r2SCAN with HSE06 band edges gives Fe3Ge on ZnO(10-10) (remark: this method failed its lab check) an electron Schottky barrier of -0.12 eV and a hole Schottky barrier of 2.62 eV. r2SCAN+rVV10 with HSE06 band edges gives the α-Ti3AlC2(0001)/half-Heusler LiAlSi(110) interface (remark: this method failed a lab check: a barrier's change between two metals on one substrate) an electron Schottky barrier of 0.07 eV and a hole Schottky barrier of 0.39 eV. hybrid DFT (HSE06) gives S_Si at the Er3Si5(0001)/Si(111) interface (1.3×10¹⁴ per cm²) (remark: a lone dopant may differ; an idealized interface; the same calculation in r2SCAN failed its lab check) a Schottky barrier height for electrons, φBn of 0.18 eV and a SBH for holes of 0.97 eV. r2SCAN+rVV10 with HSE06 band edges gives the interface between Bi(0001) and MgCO3(10−14) (calcite structure) an electron Schottky barrier of 2.84 eV. r2SCAN+rVV10 with HSE06 band edges gives the interface between Fe(110) and ScPO4(100) (zircon structure) an electron Schottky barrier of 2.12 eV. r2SCAN with hybrid band edges predicts that amorphous Ti0.7Ta0.3O1.56N0.39 on 4H-SiC (remark: a learned potential made the glass; this method failed a lab check: barrier for electrons) has an electron injection barrier of -0.499 eV. r2SCAN with HSE06 band edges gives Zr5Ge3 in contact with 3C-SiC(110) (remark: this method failed its lab check) an electron Schottky barrier of 0.83 eV and a hole Schottky barrier of 1.39 eV. r2SCAN with HSE06 band edges predicts that YIr2 in contact with AlGaN2(10-10) (remark: this method failed its lab check) has an electron Schottky barrier of 2.64 eV and a hole Schottky barrier of 1.54 eV. r2SCAN with HSE06 band edges predicts that YZn12 in contact with Si(111) (remark: this method failed its lab check) has an electron Schottky barrier of 0.46 eV and a hole Schottky barrier of 0.66 eV. r2SCAN with hybrid band edges gives the amorphous NdO1.09N0.27/GaN interface (remark: a learned potential made the glass; this method failed a lab check: barrier for electrons; 4f levels left out) an electron injection barrier of 0.901 eV. r2SCAN with HSE06 band edges gives Mg in contact with Si(111) an electron Schottky barrier of 0.46 eV and a hole Schottky barrier of 0.66 eV. Measurements on Mg on Si find a Schottky barrier for electrons of 0.4 eV (n-type Si) and a Schottky barrier for holes of 0.56 eV (single crystal, (111) face, p-type, C-V). r2SCAN+rVV10 with HSE06 band edges predicts that Pd(111) on Y2Si2O7(111) (thortveitite structure) has an electron Schottky barrier of 3.14 eV. r2SCAN with HSE06 band edges gives Ta2Ni on Si(111) (remark: this method failed its lab check) an electron Schottky barrier of 0.56 eV and a hole Schottky barrier of 0.56 eV. r2SCAN+rVV10 with HSE06 band edges gives the tetragonal MoO2(100)/tetragonal Ba2ZrO4(110) interface (remark: this method failed a lab check: a barrier's change between two metals on one substrate) an electron Schottky barrier of 1.96 eV and a hole Schottky barrier of 2.65 eV. r2SCAN+rVV10 with HSE06 band edges gives P63/mcm Hf5Al3N(10-10) on Fm-3m K2Te(110) (remark: this method failed a lab check: a barrier's change between two metals on one substrate) an electron Schottky barrier of 0.09 eV and a hole Schottky barrier of 2.69 eV. r2SCAN+rVV10 with HSE06 band edges gives the orthorhombic Ag3Sn(001)/α-Bi2Ti4O11(100) interface (remark: this method failed a lab check: a barrier's change between two metals on one substrate) an electron Schottky barrier of 0.49 eV and a hole Schottky barrier of 3.06 eV.